1. Y2Rh2Au (P4/mbm), 197Au Mössbauer spectrum: r²SCAN Au quadrupole splitting 3.74 mm/s, electric field gradient Vzz at Au 35.2 ×10²¹ V/m², electric field gradient asymmetry η at the gold nucleus 0.00
2. CuIrMg2O6 (P2_1/c, #14), 193Ir Mössbauer effect: r²SCAN Ir quadrupole splitting 2.74 mm/s, electric field gradient Vzz at Ir 16.4 ×10²¹ V/m², electric field gradient asymmetry η at the iridium nucleus 0.74
3. Ir4NaP12 (Im-3, #204), 193Ir Mössbauer effect: r²SCAN Ir quadrupole splitting -0.41 mm/s, electric field gradient Vzz at Ir -2.66 ×10²¹ V/m², electric field gradient asymmetry η at the iridium nucleus 0.00
4. Au2CuSr6 (Pnnm, #58), 197Au Mössbauer effect: r²SCAN Au quadrupole splitting 0.21 mm/s, electric field gradient Vzz at Au 1.94 ×10²¹ V/m², electric field gradient asymmetry η at the gold nucleus 0.32
5. Ga2Ir2Si (P-3m1, #164), 193Ir Mössbauer effect: r²SCAN Ir quadrupole splitting -0.38 mm/s, electric field gradient Vzz at Ir -2.45 ×10²¹ V/m², electric field gradient asymmetry η at the iridium nucleus 0.00
6. AuRh2Zr2 (P4/mbm, #127), 197Au Mössbauer effect: r²SCAN Au quadrupole splitting 3.66 mm/s, electric field gradient Vzz at Au 34.5 ×10²¹ V/m², electric field gradient asymmetry η at the gold nucleus 0.00
7. AuSb2Y6 (P-62m, #189), 197Au Mössbauer effect: r2SCAN+rVV10 Au quadrupole splitting 1.63 mm/s, electric field gradient Vzz at Au 15.4 ×10²¹ V/m², electric field gradient asymmetry η at the gold nucleus 0.00
8. Au6Ba2InSi (R-3m, #166), 197Au Mössbauer effect: r²SCAN Au quadrupole splitting -2.03 mm/s, electric field gradient Vzz at Au -19.1 ×10²¹ V/m², electric field gradient asymmetry η at the gold nucleus 0.11
9. AuZn5 (Cm), 197Au Mössbauer spectrum: r²SCAN Au quadrupole splitting 0.58 mm/s, electric field gradient Vzz at Au 5.33 ×10²¹ V/m², electric field gradient asymmetry η at the gold nucleus 0.39
10. AuBa6PtRh (P-31c, #163), 197Au Mössbauer effect: r²SCAN Au quadrupole splitting -0.23 mm/s, electric field gradient Vzz at Au -2.12 ×10²¹ V/m², electric field gradient asymmetry η at the gold nucleus 0.00
11. IrRu2W (Ama2, #40), 193Ir Mössbauer effect: r²SCAN Ir quadrupole splitting -1.36 mm/s, electric field gradient Vzz at Ir -8.69 ×10²¹ V/m², electric field gradient asymmetry η at the iridium nucleus 0.33
12. Au2CuF6 (C2/c, #15), 197Au Mössbauer effect: r²SCAN Au quadrupole splitting -2.92 mm/s, electric field gradient Vzz at Au -25.2 ×10²¹ V/m², electric field gradient asymmetry η at the gold nucleus 0.76
13. AgAuSb4 (P2/m, #10), 197Au Mössbauer effect: r2SCAN+rVV10 Au quadrupole splitting -0.38 mm/s, electric field gradient Vzz at Au -3.60 ×10²¹ V/m², electric field gradient asymmetry η at the gold nucleus 0.11
14. In2IrPd (P4/mmm, #123), 193Ir Mössbauer effect: r²SCAN Ir quadrupole splitting -0.77 mm/s, electric field gradient Vzz at Ir -4.99 ×10²¹ V/m², electric field gradient asymmetry η at the iridium nucleus 0.00
15. C24H16Au2N8Pt (P-1, #2), 197Au Mössbauer effect: r2SCAN+rVV10 Au quadrupole splitting -9.58 mm/s, electric field gradient Vzz at Au -90.2 ×10²¹ V/m², electric field gradient asymmetry η at the gold nucleus 0.09
16. AuNi5Zn6 (Cmmm, #65), 197Au Mössbauer effect: r²SCAN Au quadrupole splitting 1.60 mm/s, electric field gradient Vzz at Au 15.0 ×10²¹ V/m², electric field gradient asymmetry η at the gold nucleus 0.09